Calculated properties

Formula	Space group	Case	Functional	Remark	⁴⁷Ti anisotropic hyperfine coupling b (A∥ = a + 2b) [MHz]
rutile TiO2	P42/mnm	interstitial H next to interstitial H, charge +1, spin 1/2, about C1 symmetry, nucleus: Ti with 6 O at 1.87 to 2.03 Å, 2.87 Å from the atom with the most spin	DD-PBE0 on HSE06 geometries	hardly checked against measurements for such a metal; this charge is never the stable one; the orbital term is left out, and may be large	-1.48